c-[C(CHCH)CHCHCHCHCH]* + O* → c-[C(CHCH)CCHCHCHCH]* + OH* on Mo(321) | RPBE//rev-vdW-DF2 (remark: not checked against measurements) | energy change of the surface reaction, each species adsorbed on its own: 0.79 eV